DFT-PBE gives GaAlO3 in Cm (+2% uniaxial strain along [010]) a directionally averaged hole effective mass (harmonic mean) of 4.118 mₑ, an energy relative to the unstrained structure of 3.385 meV atom⁻¹ and a uniaxial stress (+ tensile, − compressive) of 5.410 GPa. r2SCAN+rVV10 gives a two-dimensional structure of SnPt₂S₂Te₃Se (+1.2% uniaxial strain along the shortest lattice vector) (remark: doubtful) a directionally averaged hole effective mass (harmonic mean) of 0.850 mₑ. DFT-PBEsol predicts that orthorhombic AgGaSeS in I2₁2₁2₁ (-3% (001) biaxial strain) has a directionally averaged hole effective mass (harmonic mean) of 0.198 mₑ, an energy relative to the unstrained structure of 8.473 meV atom⁻¹ and a half-trace of the in-plane stress tensor (compression negative) of -1.980 GPa. AM05 predicts that orthorhombic ordered Hf₀.₂₅Ti₀.₇₅O₂ in Immm has a directionally averaged hole effective mass (harmonic mean) of 2.311 mₑ. DFT (r2SCAN) gives Al3P2As in Pmm2 (+1.2% shear strain between [001] and [100]) a directionally averaged hole effective mass (harmonic mean) of 0.345 mₑ. LDA (VWN) predicts that rhombohedral ordered Sc₀.₇₅In₀.₂₅N in R-3m has a directionally averaged hole effective mass (harmonic mean) of 0.384 mₑ. DFT-PBE predicts that cubic cesium rubidium titanium chloride (CsRbTiCl₆) in F-43m (remark: doubtful) has a directionally averaged hole effective mass (harmonic mean) of 2.190 mₑ. PBE+D3(BJ) gives hexagonal MoWS₂Se₂ in P-6m2 a directionally averaged hole effective mass (harmonic mean) of 0.750 mₑ.